Calculated properties

r2SCAN + T-matrix and Boltzmann transport gives Y_C in β-SiC (charge +3, Y relaxed off the site, no free-carrier scattering) (remark: this method missed its lab check on dopants that give free carriers; the defect's scattering is probably a little low; may not be converged in the phonon mesh) a critical defect concentration for a 10% drop in κ_L at 300 K of 1.9e+18 per cm³ and a critical defect concentration for a 50% drop in κ_L at 300 K of 2.9e+19 per cm³.